Simulation summary

Calculations on a Zn atom (bonded to 4 O and 1 H; to 5 O without the defect; 1.93 Å from the defect) at an O vacancy holding one H (charge -1; as H on metal; the missing O was bonded to 2 In and 2 Zn; nearest metals In at 2.0 Å, Zn at 2.0 Å, In at 2.5 Å, Zn at 2.8 Å and Ga at 3.6 Å) in a-InGaZnO₄ with HSE06 on r²SCAN geometries (remark: such values missed their lab check; a learned potential made the glass; it may ionize in a larger cell; metals trap two of the electrons, and in HSE06 such forms are almost never as stable as charge +1; the sign means little, as η is near 1) yield a ⁶⁷Zn quadrupole coupling C_Q (eQV_zz/h) of 22.7 MHz.